{"compound": "amorphous ternary oxide containing indium and gallium in a mole ratio of 1 to 2", "system": "O atom (of a hydroxyl; neighbours Ga at 1.92 Å (which has 5 O), In at 2.10 Å (5 O); H at 0.971 Å; 0.97 Å from the defect) at interstitial H (charge +1; as a hydroxyl; nearest metals Ga at 2.4 Å, In at 2.6 Å, Ga at 3.1 Å, Ga at 3.2 Å and In at 3.2 Å)", "method": "r2SCAN with half a core hole", "remark": "such values missed their lab check; a learned potential made the glass; includes a lasting rearrangement of the glass", "shift of the onset of the O K-edge absorption (relative to the same atom without the defect) [eV]": 2.75, "shift of the centroid of the O K-edge absorption (relative to the same atom without the defect) [eV]": 1.68}
{"compound": "amorphous ternary oxide containing gallium and zinc in a mole ratio of 1 to 1", "system": "O atom (of a hydroxyl; neighbours Ga at 1.87 Å (which has 4 O), Zn at 2.00 Å (4 O); H at 0.966 Å; 0.97 Å from the defect) at interstitial H (charge +1; as a hydroxyl; nearest metals Ga at 2.4 Å, Zn at 2.6 Å, Ga at 3.2 Å, Zn at 3.4 Å and Zn at 3.6 Å)", "method": "r2SCAN with a full core hole", "remark": "such values missed their lab check; a learned potential made the glass; includes a lasting rearrangement of the glass", "shift of the onset of the O K-edge absorption (relative to the same atom without the defect) [eV]": 1.68, "shift of the centroid of the O K-edge absorption (relative to the same atom without the defect) [eV]": 0.90}
{"compound": "low-density non-crystalline InGaZnO4 (mass density 5.24 g/cm³)", "system": "O atom (neighbours Zn at 2.07 Å (which has 4 O), Zn at 2.07 Å (4 O), In at 2.09 Å (4 O), In at 2.21 Å (5 O); 2.73 Å from the defect) at an O vacancy (charge +2; the missing O was bonded to 2 In, 1 Ga and 1 Zn; nearest metals Zn at 1.9 Å, Ga at 2.0 Å, In at 2.3 Å, In at 3.1 Å and In at 3.6 Å)", "method": "r2SCAN with half a core hole", "remark": "such values missed their lab check; a learned potential made the glass; includes a lasting rearrangement of the glass", "shift of the onset of the O K-edge absorption (relative to the same atom without the defect) [eV]": 0.41, "shift of the centroid of the O K-edge absorption (relative to the same atom without the defect) [eV]": 0.00}
{"compound": "amorphous Ga2O3", "system": "O atom (neighbours Ga at 1.87 Å (which has 4 O), Ga at 1.91 Å (3 O), Ga at 1.95 Å (5 O); 3.55 Å from the defect) at an O vacancy (charge 0; the missing O was bonded to 4 Ga; nearest metals Ga at 2.0 Å, Ga at 2.1 Å, Ga at 2.3 Å, Ga at 2.3 Å and Ga at 3.1 Å)", "method": "r2SCAN with a full core hole", "remark": "such values missed their lab check; a learned potential made the glass", "shift of the onset of the O K-edge absorption (relative to the same atom without the defect) [eV]": -1.14, "shift of the centroid of the O K-edge absorption (relative to the same atom without the defect) [eV]": -0.07}
{"compound": "amorphous ternary oxide containing gallium and zinc in a mole ratio of 1 to 5", "system": "O atom (neighbours Ga at 1.84 Å (which has 4 O), Zn at 1.91 Å (3 O), Zn at 1.99 Å (4 O); 3.03 Å from the defect) at an O vacancy (charge +2; the missing O was bonded to 1 Ga and 3 Zn; nearest metals Zn at 2.3 Å, Zn at 2.4 Å, Zn at 2.5 Å, Ga at 3.1 Å and Zn at 3.4 Å)", "method": "LAK with a full core hole on r2SCAN geometries", "remark": "such values missed their lab check; a learned potential made the glass; includes a lasting rearrangement of the glass", "shift of the onset of the O K-edge absorption (relative to the same atom without the defect) [eV]": 0.03, "shift of the centroid of the O K-edge absorption (relative to the same atom without the defect) [eV]": 0.00}
{"compound": "amorphous ternary oxide containing indium and zinc in a mole ratio of 5 to 1", "system": "O atom (neighbours Zn at 2.04 Å (which has 4 O), In at 2.07 Å (5 O), In at 2.16 Å (6 O), In at 2.52 Å (6 O); 2.38 Å from the defect) at an O vacancy (charge +2; the missing O was bonded to 4 In; nearest metals In at 2.4 Å, In at 2.4 Å, In at 2.5 Å, In at 2.6 Å and Zn at 3.7 Å)", "method": "LAK with a full core hole on r2SCAN geometries", "remark": "such values missed their lab check; a learned potential made the glass", "shift of the onset of the O K-edge absorption (relative to the same atom without the defect) [eV]": -0.60, "shift of the centroid of the O K-edge absorption (relative to the same atom without the defect) [eV]": -0.17}
{"compound": "amorphous ternary oxide containing indium and zinc in a mole ratio of 1 to 2", "system": "O atom (neighbours Zn at 2.02 Å (which has 4 O), Zn at 2.02 Å (4 O), Zn at 2.05 Å (4 O), In at 2.15 Å (5 O); 1.66 Å from the defect) at an O vacancy (charge +2; the missing O was bonded to 1 In and 3 Zn; nearest metals Zn at 1.8 Å, In at 2.5 Å, Zn at 2.5 Å, Zn at 2.6 Å and In at 3.3 Å)", "method": "r2SCAN with half a core hole", "remark": "such values missed their lab check; a learned potential made the glass; includes a lasting rearrangement of the glass", "shift of the onset of the O K-edge absorption (relative to the same atom without the defect) [eV]": -0.39, "shift of the centroid of the O K-edge absorption (relative to the same atom without the defect) [eV]": -0.28}
{"compound": "amorphous ternary oxide containing indium and gallium in a mole ratio of 3 to 1", "system": "O atom (of a hydroxyl; neighbours In at 2.24 Å (which has 6 O), In at 2.40 Å (6 O), In at 2.47 Å (6 O); H at 0.977 Å; 0.98 Å from the defect) at interstitial H (charge +1; as a hydroxyl; nearest metals In at 2.4 Å, In at 2.6 Å, In at 2.6 Å, In at 2.8 Å and In at 2.9 Å)", "method": "r2SCAN with a full core hole", "remark": "such values missed their lab check; a learned potential made the glass", "shift of the onset of the O K-edge absorption (relative to the same atom without the defect) [eV]": 1.68, "shift of the centroid of the O K-edge absorption (relative to the same atom without the defect) [eV]": 0.88}